rhombohedral CuAgIrBr6 (R3, No. 146), (0001)-plane biaxial strain: -2.4% / r²SCAN+D3(BJ) / volume: 24 Å³/atom
monoclinic Co2Cu3NiAl6 (Pm, No. 6), +4.5% [001] uniaxial strain, lateral dimensions fixed / PET-OMat-S (machine-learned potential) / energy relative to the unstrained structure: 17.80 meV per atom / uniaxial stress (tension positive): 9.507 GPa
triclinic C6H2Al2Cl2O4 (P-1, No. 2) / r²SCAN+D3(BJ) / ρ: 2.211 g/cm³ / average nearest-neighbor distance ⟨d_NN⟩: 1.428 angstrom / unit cell dimension a: 4.475 angstrom / lattice constant b: 6.067 angstrom / c-axis length: 7.674 angstrom / mean distance between the aluminum site and the 2 closest atoms: 1.844 angstrom
orthorhombic GaSbO4 (gallium antimonate) (Pnc2, No. 30) / r2SCAN / Debye characteristic temperature from elastic data: 605.8 K
trigonal ordered Ba0.5Ca0.5RuO3 (P3m1, No. 156) / PBEsol+DMFT / largest screened d-shell local moment in the paramagnetic phase: 0.881 μ_B / largest instantaneous d-shell moment m_inst: 1.733 μ_B / quasiparticle mass renormalization: 1.884
ordered GaTe0.25Se0.25S0.5, sheet, uniaxial strain ε_xx = +1.5%, x ∥ shortest lattice vector / PBEsol / in-plane transverse strain: -0.375 %
tetragonal CsBe4As3 (P4/mmm, No. 123) / r2SCAN / shear modulus (VRH average): 36.91 GPa / Young's modulus (Voigt–Reuss–Hill average): 88.76 GPa / elastic stiffness coefficient c11: 135.8 GPa / elastic stiffness coefficient c12: 7.62 GPa / elastic stiffness coefficient c13: 22.41 GPa
rhombohedral PtCo3Ni (R3m, No. 160), +1.5% [010] uniaxial strain, lateral dimensions fixed / HSEsol / DOS near E_F (about ±0.2 eV): 0.263 states/eV per atom / spin polarisation in the vicinity of the Fermi level: -6.20 % / maximum spin magnetic moment on a single atom: 2.308 μ_B / energy relative to the unstrained structure: -24.65 meV per atom / uniaxial stress (tension positive): 1.676 GPa
Fe14AlSn (Cmmm), +2% biaxial strain in the (010) plane / PBEsol / DOS near E_F (about ±0.4 eV): 0.929 states/eV per atom / spin polarisation in the vicinity of the Fermi level: -6.08 % / maximum spin magnetic moment on a single atom: 2.400 μ_B / energy relative to the unstrained structure: 9.161 meV per atom / average in-plane stress (tensile positive): 6.274 GPa
rhombohedral SrCoCuZn (R3m, No. 160) / HSE06 / volume: 22 Å³/atom
orthorhombic ScTa3O9 (Pnma, No. 62) / LDA / electron effective mass: 1.05 m0
tetragonal CsRb2RhO4 (I-4m2, No. 119), -3% [001] uniaxial strain, lateral dimensions fixed / HSE06 / maximum spin magnetic moment on a single atom: 0.919 μ_B / energy relative to the unstrained structure: 2.559 meV per atom / uniaxial stress (tension positive): -1.134 GPa
rhombohedral Sc4AgNi2Mg (R-3m, No. 166) / BLYP (remark: doubtful: it includes the strain energy of another functional's geometry) / heat of formation: -0.3 eV/atom
hexagonal NbSe2 (niobium diselenide) (P6_3/mmc, No. 194), uniaxially strained by -3% along [1-100] / r²SCAN+D3(BJ) / DOS near E_F (about ±0.4 eV): 0.580 states/eV per atom / energy relative to the unstrained structure: 8.267 meV per atom / uniaxial stress (tension positive): -4.162 GPa
monoclinic ordered Hf0.25Zr0.75N (C2/m, No. 12), +1.5% [100] uniaxial strain, lateral dimensions fixed / r2SCAN / calculated band-gap energy: 0.0 eV
CdCoF5 (Immm), +1.2% shear strain between [010] and [001] / PBEsol / DOS near E_F (about ±0.2 eV): 0.679 states/eV per atom / maximum spin magnetic moment on a single atom: 2.975 μ_B / energy relative to the unstrained structure: 0.039 meV per atom / shearing stress (τ): 0.107 GPa
tetragonal NaGaGeSe4 (I-4, No. 82), same cell size and shape as AgGaGeSe4 / HSE06 / calculated min. direct gap: 2.957 eV
tetragonal LaAg2Cd2 (I4/mmm, No. 139) / r2SCAN / heat of formation: -0.2 eV/atom
monoclinic Ta3Ir2PdGaAlIn (Pm, No. 6), uniaxially strained by +1.5% along [001] / SCAN / DOS near E_F (about ±0.2 eV): 0.442 states/eV per atom
monoclinic CaSF6 (C2/m, No. 12) / HSE06 / energy at which optical absorption first reaches 10 per micrometre: 5.464 eV / R(589 nm): 5.778 % / refractive index at 589 nm: 1.633 / optical constant k at λ = 589 nm: 0.000 / refractive index at 193 nm: 0.115 / optical constant k at λ = 193 nm: 0.990
tetragonal ordered Sr0.5Ca0.5Co2N2 (I422, No. 97) / PET-OMat-S (machine-learned potential) / heat of formation: -0.4 eV/atom
cubic Ti7FeN2 (Fm-3m, No. 225) / LDA (VWN) (remark: not the ground state) / DOS near E_F (about ±0.2 eV): 0.941 states/eV per atom / spin polarisation in the vicinity of the Fermi level: 18.86 % / maximum spin magnetic moment on a single atom: 2.184 μ_B
δ-AuSn (P63/mmc), +1.5% uniaxial strain along [0001] / TASK / calculated band-gap energy: 0.0 eV; vs observed: unstrained AuSn (B8_1, P63/mmc): band gap 0 eV (a metal, no gap)
hexagonal ordered In0.5Al0.5Sb (P6_3mc, No. 186) / r²SCAN+D3(BJ) / DOS near E_F (about ±0.2 eV): 0.268 states/eV per atom
MoPd2 (Immm) / r2SCAN / calculated band-gap energy: 0.0 eV
monoclinic ordered SnSe0.25S0.75 (Pm, No. 6) / PBEsol / volume: 24 Å³/atom
trigonal Rh3CuAl2 (P3m1, No. 156) / MACE-MPA-0 (machine-learned potential) / volume: 14 Å³/atom
Mg2SnTe3 (P-3m1) / r2SCAN / volume: 29 Å³/atom
tetragonal TaPd4 (I4/m, No. 87) / PBEsol / heat of formation: -0.4 eV/atom
monoclinic MnCo2Pt8 (C2/m, No. 12) / PBEsol / net magnetization: 0.8 Bohr magnetons per atom
monoclinic Ag7Pb3 (C2/m, No. 12), at 7.5 GPa / HSE06 / DOS near E_F (about ±0.2 eV): 0.260 states/eV per atom
Eu2CdAsSb (Cmc21) / PBEsol / calculated band-gap energy: 0.0 eV